First-principles data

K3AgO (#221)
functional: r2SCAN+rVV10
ρ_calc: 2.77 g/cm³
energy above the convex hull of competing phases: 94 meV/atom
crystal binding energy relative to isolated atoms: 2.39 eV atom⁻¹

Cs2SiCl6 (#225)
functional: r2SCAN+rVV10
ρ_calc: 3.28 g/cm³
energy above the convex hull of competing phases: -15 meV/atom
crystal binding energy relative to isolated atoms: 3.47 eV atom⁻¹

AcAl2Ge2 (#164)
functional: r2SCAN
ρ_calc: 5.96 g/cm³
crystal binding energy relative to isolated atoms: 4.20 eV atom⁻¹
density of states at the Fermi energy: 0.33 per eV per atom

LiMnS2 (#122)
functional: r2SCAN
ρ_calc: 2.57 g/cm³
energy above the convex hull of competing phases: 131 meV/atom
crystal binding energy relative to isolated atoms: 3.71 eV atom⁻¹
density of states at the Fermi energy: 0.35 per eV per atom

Ca4ZnInS4 (#139)
functional: r2SCAN+rVV10
ρ_calc: 3.18 g/cm³
energy above the convex hull of competing phases: 222 meV/atom
crystal binding energy relative to isolated atoms: 4.32 eV atom⁻¹
density of states at the Fermi energy: 0.21 per eV per atom

Fe2VO5 (C2/c)
functional: r2SCAN+U
ρ_calc: 4.90 g/cm³
energy above the convex hull of competing phases: 26 meV/atom

MnPa2O6 (#15)
functional: PBE+U
ρ_calc: 8.80 g/cm³

bismuth oxide (#36)
functional: r2SCAN
ρ_calc: 9.39 g/cm³
energy above the convex hull of competing phases: 115 meV/atom
crystal binding energy relative to isolated atoms: 3.79 eV atom⁻¹
measured: Bi2O3 (P21/c): cohesive energy = 3.61 eV per atom (heats of formation); Bi2O3 (α, P21/c): density = 9.4 g/cm³ (X-ray density)

RbZn3Sb3 (#69)
functional: r2SCAN
ρ_calc: 5.02 g/cm³
energy above the convex hull of competing phases: 36 meV/atom
crystal binding energy relative to isolated atoms: 2.06 eV atom⁻¹
density of states at the Fermi energy: 0.21 per eV per atom

CsAg2BaTe4 (#107)
functional: r2SCAN
ρ_calc: 6.08 g/cm³
energy above the convex hull of competing phases: 3 meV/atom
crystal binding energy relative to isolated atoms: 3.07 eV atom⁻¹
density of states at the Fermi energy: 0.258 per eV per atom

NiRuAs (#129)
functional: PBE
ρ_calc: 9.70 g/cm³
energy above the convex hull of competing phases: 116 meV/atom
crystal binding energy relative to isolated atoms: 4.93 eV atom⁻¹
density of states at the Fermi energy: 1.36 per eV per atom

CaMn3GeO8 (Cm)
functional: r2SCAN
ρ_calc: 4.72 g/cm³
energy above the convex hull of competing phases: 27 meV/atom
crystal binding energy relative to isolated atoms: 5.18 eV atom⁻¹

VSb2O6(OH) (#2)
functional: r2SCAN+U
ρ_calc: 5.54 g/cm³
energy above the convex hull of competing phases: 51 meV/atom

Ac2MnPoO6 (Fm-3m)
functional: PBE+U
ρ_calc: 8.64 g/cm³

RbBeP (#62)
functional: r2SCAN+rVV10
ρ_calc: 2.87 g/cm³
energy above the convex hull of competing phases: -110 meV/atom
crystal binding energy relative to isolated atoms: 3.35 eV atom⁻¹

Zr3Pd3Bi4 (#220)
functional: PBE
ρ_calc: 10.49 g/cm³
energy above the convex hull of competing phases: 71 meV/atom
crystal binding energy relative to isolated atoms: 4.42 eV atom⁻¹

KAgSe (#187)
functional: r2SCAN+rVV10
ρ_calc: 4.65 g/cm³
energy above the convex hull of competing phases: 17 meV/atom
crystal binding energy relative to isolated atoms: 3.05 eV atom⁻¹
measured: KAgSe (PbFCl type, P4/nmm): density = 4.84 g/cm³ (X-ray density, X-ray diffraction)

La4Mn2PdRhO12 (#2)
functional: r2SCAN+U
ρ_calc: 7.11 g/cm³

tricobalt phosphide (#63)
functional: r2SCAN
ρ_calc: 8.27 g/cm³
energy above the convex hull of competing phases: 322 meV/atom
crystal binding energy relative to isolated atoms: 4.41 eV atom⁻¹
density of states at the Fermi energy: 0.60 per eV per atom

CrWN2 (#187), spin-paired calculation
functional: r2SCAN
ρ_calc: 11.89 g/cm³
crystal binding energy relative to isolated atoms: 5.59 eV atom⁻¹
density of states at the Fermi energy: 0.796 per eV per atom

Cs2VF7 (#129)
functional: r2SCAN+U
ρ_calc: 3.55 g/cm³
energy above the convex hull of competing phases: 91 meV/atom

BaNi3O6 (#12)
functional: r2SCAN
ρ_calc: 5.23 g/cm³
energy above the convex hull of competing phases: 11 meV/atom
crystal binding energy relative to isolated atoms: 4.81 eV atom⁻¹

W2Re5B4 (#166)
functional: PBE
ρ_calc: 16.66 g/cm³
energy above the convex hull of competing phases: 181 meV/atom
crystal binding energy relative to isolated atoms: 7.46 eV atom⁻¹
density of states at the Fermi energy: 0.47 per eV per atom

MnUN2 (#59)
functional: r2SCAN
ρ_calc: 9.45 g/cm³
crystal binding energy relative to isolated atoms: 5.64 eV atom⁻¹
density of states at the Fermi energy: 0.09 per eV per atom